When Ti4ZrSe10 (No. 164) (under +2.25% shear between [1-100] and [11-20]) is calculated with r2SCAN+D3(BJ), the near-Fermi-level density of states (DOS, window half-width ≈ 0.4 eV) is 0.281 states/eV per atom, the strain energy is 1.526 meV/atom and the τ is 1.015 GPa. We ran HSE06 on Li8TeSe3O16 (No. 3) and found that its mean atomic volume is 9.9 A^3/atom. When Ba3FeSn2O9 (No. 164) ([11-20] axis strained uniaxially by -0.8%) is calculated with HSE06, the maximum local spin moment is 3.809 μ_B. When Co2NiPd2Al5 (No. 2) is calculated with HSE06, the near-Fermi-level density of states (DOS, window half-width ≈ 0.4 eV) is 0.375 states/eV per atom. When LiNbO3-type ZnGeO3 (-2.4% isotropic strain within the (11-20) plane) is calculated with r2SCAN, the lattice constant a is 4.959 Å, the lattice parameter c is 12.75 Å, the density is 6.688 g/cc, the mean nearest-neighbour distance is 1.876 Å, the minimum first-shell distance around O is 1.848 Å and the maximum first-shell O–neighbour separation r_max is 1.976 Å. We ran HSE06 on Li2MoSe4 (Fd-3m) and found that its calculated minimum direct energy gap is 1.019 eV and its directional harmonic mean hole mass ⟨1/mh*⟩⁻¹ is 0.472 m_0. We ran SevenNet-0 (machine-learned potential) on CsClF (No. 139) and found that its formation energy is -1.83 eV atom⁻¹. When InB3N4 (No. 38) is calculated with r2SCAN (remark: doubtful), the formation energy is -0.48 eV atom⁻¹.